[GAM] full-Heusler NbNi2Sn, (110) face, 13.0 Å film: density of states within about 0.2 eV of the Fermi level = 0.630 states/eV per atom
[r2SCAN+rVV10] tetragonal Sc2Rh4Pt2B in I4/mmm, Al at the B position (Al_{B}), 1 in 4: substitution energy = 2.27 eV